HS (Fm-3m) by rev-vdW-DF2 => electronic DOS in a window of about ±0.2 eV centered on the Fermi energy 0.471 states/eV per atom, ⟨v_F⟩ 8.630 10⁵ m/s, energy relative to the P41212 phase 1133 meV atom⁻¹